First-principles data

Task: estimate the DFT (r2SCAN) result for the (100) face of tetragonal HfRu2Si2 [I4/mmm] (film thickness 4.0 Å).
Answer: DOS within ~0.2 eV of E_F 0.898 states/eV per atom

Q: What does r2SCAN+SOC give for the (101) surface of Ag6Al [I4/mmm] (8.7 Å film) (remark: doubtful)?
A: The DOS within ~0.2 eV of E_F is 0.296 states/eV per atom.

Task: estimate the DFT (r2SCAN) result for the (001) face of monoclinic Zr8CN2 [C2/m] (film thickness 14.6 Å).
Answer: DOS within ~0.2 eV of E_F 0.841 states/eV per atom

Task: estimate the DFT (LDA) result for the (100) surface of Ag4Cu3 [C2/m] (9.4 Å film).
Answer: DOS within ~0.2 eV of E_F 0.307 states/eV per atom

Q: What does DFT (PBEsol) give for the (11-20) face of rhombohedral PtPdNi2 [R-3m] (film thickness 8.0 Å)?
A: The DOS within ~0.2 eV of E_F is 1.636 states/eV per atom, the spin polarization near the Fermi level is -66.27 % and the maximum site-projected spin moment is 0.926 μ_B.

Task: estimate the r2SCAN+SOC result for the (11-20) face of rhombohedral TiMoC [R3m] (film thickness 4.5 Å).
Answer: DOS within ~0.2 eV of E_F 0.974 states/eV per atom

Q: What does TASK give for the (11-20) face of trigonal Ti2Ni3Cu [P-3m1] (film thickness 8.3 Å)?
A: The DOS within ~0.2 eV of E_F is 0.771 states/eV per atom.

Task: estimate the hybrid DFT (HSE06) result for the (001) face of triclinic AgCu3In [P-1] (film thickness 12.1 Å).
Answer: DOS within ~0.2 eV of E_F 0.301 states/eV per atom

Task: estimate the DFT (PBEsol) result for the (010) face of monoclinic LaYFe2CGe2 [Cm] (film thickness 10.0 Å).
Answer: DOS within ~0.2 eV of E_F 0.764 states/eV per atom, spin polarization near the Fermi level -8.09 % and maximum site-projected spin moment 1.091 μ_B

Task: estimate the WC result for CsCl-type GdCu.
Answer: DOS within ~0.2 eV of E_F 0.871 states/eV per atom, ⟨v_F⟩ 4.353 10⁵ m/s, spin polarization near the Fermi level 2.73 % and maximum site-projected spin moment 6.978 μ_B

Q: What does DFT (LDA) give for the (100) face of tetragonal HfTiCu3 [P4/nmm] (film thickness 7.9 Å)?
A: The DOS within ~0.2 eV of E_F is 0.793 states/eV per atom.

Q: What does DFT (PBEsol) give for a (11-20) film of LaTaSi3 (about 9 Å thick (on the ordered crystal's own axes), with Ge for the outermost Si)?
A: The DOS within ~0.2 eV of E_F is 0.640 states/eV per atom.